{"formula": "As2GaIn4Sb3(11-20) slab", "sg": "R3m", "case": "8.9 Å film", "xc": "r2SCAN meta-GGA", "ionization potential (IP) [eV]": 4.89}
{"formula": "HSi3", "case": "free-standing 2D crystal", "xc": "HSE06@PBE", "ionization potential (IP) [eV]": 4.94}